Simulation summary

| Crystal | Symmetry | Case | Theory | Mean atomic volume [A^3/atom] |
|---|---|---|---|---|
| MgZr3N | Pmmm | at 4 GPa | DFT-r2SCAN | 18.4 |